Simulation summary

| formula | case | theory | Si-P Wiberg bond order (bond to the leaving group) | intrinsic atomic orbital charge on the central Si [e] | intrinsic atomic orbital charge on the leaving P [e] |
|---|---|---|---|---|---|
| the second transition state in the aqueous cleavage of the Si-P bond of SiF3-PH2 (a cluster model of phosphorus-doped silicon) by water | 3 further explicit waters, in pure water, associative path; at this point: H transfer | ωB97M-V/SMD//B3LYP-D4 | 0.90 | 1.74 | -0.22 |